Simulation summary

PBEsol gives Nb5Ge3 (I4/mcm) (at 5 GPa) a DOS within ~0.4 eV of EF of 0.438 states/eV per atom.
LDA gives Al6OsReU4 (P-3m1, trigonal) ([0001] axis strained uniaxially by +4.5%) a DOS within ~0.4 eV of EF of 1.675 states/eV per atom, a spin polarization near EF of 26.66 %, a largest local magnetic moment (spin contribution) of 1.482 Bohr magnetons, an energy relative to the unstrained structure of 19.21 meV/atom and a longitudinal stress in uniaxial tension (+) or compression (−) of 8.172 GPa.
HSE12s gives Zn2CdMn (I4/mmm, tetragonal) a DOS within ~0.4 eV of EF of 0.287 states/eV per atom and a largest local magnetic moment (spin contribution) of 4.404 Bohr magnetons.
PBEsol predicts that Co10MoTa (R-3, rhombohedral) has a DOS within ~0.4 eV of EF of 1.285 states/eV per atom, a spin polarization near EF of -29.66 % and a largest local magnetic moment (spin contribution) of 1.059 Bohr magnetons.
HISS gives ZnPt2Fe (Pmmm, orthorhombic) (↑↑↓) a DOS within ~0.4 eV of EF of 0.206 states/eV per atom, a spin polarization near EF of -0.83 %, a largest local magnetic moment (spin contribution) of 3.592 Bohr magnetons and an energy difference E − E(ferromagnetic start) of 51.77 meV per Fe atom.
optPBE-vdW predicts that TiWCo5CuAl4 (Pmmm) has a DOS within ~0.4 eV of EF of 0.634 states/eV per atom, a spin polarization near EF of 8.83 % and a largest local magnetic moment (spin contribution) of 0.470 Bohr magnetons.
optB86b-vdW gives C8H6As2O2Te4 (P-1, triclinic) (pressurized to 1.5 GPa) a DOS within ~0.4 eV of EF of 0.133 states/eV per atom.
r2SCAN gives Cu3Pt4Mn2Fe3 (P2/m, monoclinic) a DOS within ~0.4 eV of EF of 0.606 states/eV per atom, a spin polarization near EF of -18.57 % and a largest local magnetic moment (spin contribution) of 3.783 Bohr magnetons.
r2SCAN predicts that NbMoSe4 (P-3m1) (+1.5% uniaxial strain along [11-20]) has a DOS within ~0.4 eV of EF of 0.381 states/eV per atom.
r2SCAN+rVV10 gives Sn2TaZrTe8 (P2/m, monoclinic) a DOS within ~0.4 eV of EF of 0.403 states/eV per atom.
WC predicts that ZnNi4O8 (R-3m, rhombohedral) has a DOS within ~0.4 eV of EF of 0.446 states/eV per atom, a spin polarization near EF of 16.54 % and a largest local magnetic moment (spin contribution) of 1.396 Bohr magnetons.
TASK predicts that W3TaSSe7 (Cm, monoclinic) has a DOS within ~0.4 eV of EF of 0.217 states/eV per atom.
HISS predicts that Ru7PdGe4 (P-3m1, trigonal) has a DOS within ~0.4 eV of EF of 0.246 states/eV per atom, a spin polarization near EF of 34.66 % and a largest local magnetic moment (spin contribution) of 2.323 Bohr magnetons.
r2SCAN predicts that ordered Sn1.5Ge0.5C5 (R3m, rhombohedral) has a DOS within ~0.4 eV of EF of 0.081 states/eV per atom.
HSE06 gives Fe3MnB4 (Pmm2, orthorhombic) a DOS within ~0.4 eV of EF of 0.233 states/eV per atom, a spin polarization near EF of -24.40 % and a largest local magnetic moment (spin contribution) of 2.957 Bohr magnetons.
r2SCAN gives silver gallium ditelluride (Amm2, orthorhombic) a DOS within ~0.4 eV of EF of 0.244 states/eV per atom.